Computed values

Q: What does r2SCAN molecular dynamics give for one impact of a neutral 50 eV Ar atom on Cl-exchanged β-Si$_3$N$_4$(0001) (6.0 NH$_2$ and 6.0 NH per nm², 6.0 NH$_2$→Cl exchanges per nm²) (normal-incidence trajectory, lateral offset 0.08 Å from H (0.7 Å above top) and 0.49 Å from N (0.1 Å below top), T = 0 K) (remark: not checked against measurements; a longer run might end differently; one trajectory, not a mean)?
A: The number of the slab's bonds left broken between the atoms that remain, after relaxing is 1 and the number of bonds formed in the slab between the remaining atoms after relaxation is 3.

Q: What does r2SCAN molecular dynamics give for one impact of a neutral 25 eV Ar atom on silicon (111) capped with CH$_3$, one group per top silicon atom (normal incidence, aimed 0.1 Å from the highest Si atom, on a line passing 0.96 Å from an H 2.3 Å above the top and 0.99 Å from an H 2.3 Å above the top, slab at 0 K) (remark: not checked against measurements; a longer run might end differently; one trajectory, not a mean)?
A: The number of the slab's bonds left broken between the atoms that remain, after relaxing is 5 and the number of bonds formed in the slab between the remaining atoms after relaxation is 9.

Task: estimate the r2SCAN molecular dynamics result for one impact of a neutral 25 eV Ar atom on rearranged form of amorphous Al2O3 with F (incident along the normal, on a line that passes 0.41 Å from Al 1.6 Å below the top and 1.94 Å from O 0.8 Å below the top, slab at 0 K) (remark: not checked against measurements; one trajectory, not a mean; a learned potential made the glass).
Answer: residual broken-bond count in the slab 0.00

Task: estimate the r2SCAN molecular dynamics result for one impact of a neutral 50 eV Ar atom on bare monoclinic HfO$_2$($\bar{1}$11) slab (incident 55° off normal, on a line 1.49 Å from O 0.6 Å below the top and 0.70 Å from Hf 0.9 Å below the top, slab at 0 K) (remark: not checked against measurements; one trajectory, not a mean).
Answer: number of the slab's bonds left broken between the atoms that remain, after relaxing 4 and number of bonds formed in the slab between the remaining atoms after relaxation 4

Q: What does r2SCAN molecular dynamics give for one impact of a neutral 25 eV H atom on freestanding monolayer h-BN (incident along the normal, aimed at a point 0.1 Å from the highest B atom, on a line that passes 0.10 Å from B at the top and 1.38 Å from N at the top, slab at 0 K) (remark: not checked against measurements; one trajectory, not a mean)?
A: The residual broken-bond count in the slab is 0.00.

Task: estimate the r2SCAN molecular dynamics result for one impact of a neutral 35 eV Ar atom on uncovered amorphous InGaZnO$_4$ surface (perpendicular impact, aimed 0.86 Å laterally from an O atom lying 2.0 Å beneath the top and 1.02 Å from a Zn atom 2.0 Å beneath the top, 0 K slab) (remark: not checked against measurements; one trajectory, not a mean; a learned potential made the glass).
Answer: number of the slab's bonds left broken between the atoms that remain, after relaxing 8 and number of bonds formed in the slab between the remaining atoms after relaxation 11

Q: What does r2SCAN molecular dynamics give for one impact of a neutral 50 eV Ar atom on α-cristobalite SiO$_2$(101) bearing 4.9 single silanols per nm² plus 2.5 added HF per nm² (0° incidence (along the normal), aimed 0.1 Å from the top Si atom, passing an F 0.4 Å above the top at 0.65 Å and an Si 1.1 Å below the top at 0.10 Å, slab temperature 0 K) (remark: not checked against measurements; a longer run might end differently; an atom too slow to escape was removed all the same; one trajectory, not a mean)?
A: The number of the slab's bonds left broken between the atoms that remain, after relaxing is 1 and the number of bonds formed in the slab between the remaining atoms after relaxation is 2.